Computed values

an O vacancy in amorphous InGaZnO4 of low density (5.53 g/cm³); DD-PBE0 (remark: a learned potential made the glass; may be too deep; leaves out levels buried in the valence band; some of its traps are shallow in r2SCAN, and may ionise in a larger cell); standard deviation over sites of the occupied Kohn-Sham defect level, charge 0: 0.39 eV